Computed values

At the HSE06 level, interstitial oxygen in amorphous indium gallium zinc oxide (In:Ga:Zn = 2:1:2) (site with a peroxo group for q = 0, binding Ga (2.05 Å) and In (2.24 Å) through one O, Ga (1.91 Å) and In (2.21 Å) through the other) (remark: a learned potential made the glass; not checked against measurements, and a related check on crystals missed; a single hole may be bound too weakly; one site in one model) shows an effective electron correlation energy (U) of -0.45 eV.
At the HSE06 level, an interstitial O2 molecule in a-InGaZnO of composition In:Ga:Zn = 2:1:3 (cavity-adjacent position occupied in the 0 charge state by spin-triplet O2, with a 2.19 Å Zn–O bond and the second O uncoordinated by metal) (remark: a learned potential made the glass; not checked against measurements, and a related check on crystals missed; one site in one model) shows an effective electron correlation energy (U) of 0.44 eV.
According to TASK, interstitial O near the interface of amorphous HfO2 on amorphous InGaZnO4 (3.9 Å into the amorphous HfO2 from interface 1, bonded to 3 Hf + 1 O at charge +2, bonded to 3 Hf at charge -2) (remark: one site in one model; includes a wider rearrangement of the stack; the defect moves or rebonds away from this site; not converged with the cell's size; its depth differs with its charge; the same calculation in HSE06 missed its lab check) has a U_eff (q = -1) of -0.82 eV.
At the TASK level, an N vacancy near the pseudomorphic Al0.25Ga0.75N/GaN(0001) interface (1.0 Å deep in Al0.25Ga0.75N, from interface 1 (Ga-polar (0001) GaN against Al0.25Ga0.75N), 4-fold Ga coordinated) (remark: one site in one model; the same calculation in HSE06 missed its lab check) shows a U_eff (q = +2) of -0.17 eV, a U_eff (q = +1) of 2.82 eV and a U_eff (q = 0) of 0.04 eV.